First-principles data

Within r2SCAN meta-GGA, ThFe$_2$Co$_3$(041) (Cmmm) (remark: perhaps lowered by a distortion) is found to have a surface energy of 1.86 J/m^2.